Task: estimate the r2SCAN result for an O atom (bonded to 3 In and 1 Zn; 3.10 Å from the defect) at an O vacancy holding one H (charge +1; as H on metal; the missing O was bonded to 1 In, 1 Ga and 1 Zn; nearest metals Ga at 1.5 Å, Zn at 2.4 Å, In at 3.3 Å, Zn at 3.4 Å and Zn at 3.4 Å) in low-density a-InGaZnO<sub>4</sub> model with ρ = 5.24 g·cm⁻³ (remark: such values missed their lab check; a learned potential made the glass).
Answer: quadrupole coupling C_Q of ¹⁷O 5.11 MHz and field-gradient asymmetry η 0.34

Task: estimate the rev-vdW-DF2 result for a single Rh adatom on Si(100)-(2×1), with one F on each dimer atom (including any reaction with the surface) (remark: the same calculation in r2SCAN+rVV10 missed its lab check; an atom lies within the surface; it reacts with the surface, and a lower structure may well be missing).
Answer: binding energy against the free atom (positive if bound) 5.23 eV

Task: estimate the r2SCAN+rVV10 result for Si(nPr)Cl3 adsorbed on Ru(0001), with a quarter layer of O in hcp hollows (2×2) (coverage 0.99 per nm², intact) (remark: at best metastable, as a reacted form is lower in r2SCAN+rVV10).
Answer: net Bader charge on the adsorbate 0.05 e and work function change on adsorption -0.70 eV

Task: estimate the HSE06-D3(BJ)//r2SCAN+rVV10 result for an inhibitor layer of aniline (bound by aniline → C6H6N* + H*, opening a bond of the surface) on dried amorphous SiO2, with strained, exposed Si and 1.4 free OH per nm² (1.45 nm² cell) (remark: r2SCAN+rVV10 missed its lab check on layers' densities and losses; one patch of a glass that a learned potential made; sensitive to the site; the slab has a lower form).
Answer: reaction energy per added molecule (from 0 to 0.7 per nm²) -2.81 eV